Simulation summary

When Ir2TbSi2 (P4/nmm) is calculated with r²SCAN (remark: metallic, and in good metals electrons carry most of the heat), the Pugh's ratio B/G is 2.72, the longitudinal sound velocity v_L is 4.92 km/s, the transverse elastic wave velocity v_t is 2.45 km/s, the v_m is 2.74 km/s, the Debye characteristic temperature is 320 K and the minimal lattice thermal conductivity (k_min) is 0.84 W/mK.

When Hf3Pd4In (P4/mmm) is calculated with r²SCAN (remark: metallic, and in good metals electrons carry most of the heat), the Pugh's ratio B/G is 4.93, the longitudinal sound velocity v_L is 3.92 km/s, the transverse elastic wave velocity v_t is 1.57 km/s, the v_m is 1.77 km/s, the Debye characteristic temperature is 201 K and the minimal lattice thermal conductivity (k_min) is 0.57 W/mK.